Formula & Symmetry & Method & Formation energy [eV per atom] & experiment \\
\hline
HgF2 & Fm-3m & DFT (r2SCAN) & -1.60 & formation enthalpy -405 kJ/mol (298 K) \\
tetragonal TiBe$_{12}$ & - & vdW-DF2 & -0.14 & - \\
PbB4O7 & Pmn21 & MS2 & -2.28 & formation enthalpy -2858 kJ/mol (298 K) \\
LuCo$_{3}$B$_{2}$ & P6/mmm & vdW-DF3-opt2 & -0.55 & - \\
LiV$_{3}$O$_{8}$ & P2$_{1}$/m & PBE+U & -2.37 & - \\
BaIn$_{2}$O$_{4}$ & P2$_{1}$/c & rev-vdW-DF2 & -2.04 & - \\
Rb2AgVS4 & Fddd & PBE+D3 & -0.96 & - \\
A-type Pr2O3 & P-3m1 & DFT (r2SCAN) & -3.58 & formation enthalpy -1820 kJ/mol (A-type hexagonal, 298 K) \\